DFT results

- OH-terminated α-cristobalite SiO2(101), 4.9 single SiOH/nm², reaction O-VOCl2* + NH3 → O-VOCl(NH2)* + HCl (co-reactant's ligand exchange; following O-H* + VOCl3 → O-VOCl2* + HCl; the grafted V is bonded to one O of the surface), surface cell area 1.63 nm²: r2SCAN+rVV10 lower bound on the transition state's imaginary frequency 955 cm-1
- amorphous-phase Al2O3 with a clean, unfunctionalized surface, etch step Cl2(g) → Cl (on 1 Al) + Cl (on 1 O), with the surface's Al-O formed (Cl2 breaking its Cl-Cl bond), 1.11 nm² supercell: r2SCAN+rVV10 (remark: one patch of a glass that a learned potential made; so low a frequency is only rough) lower bound on the transition state's imaginary frequency 118 cm-1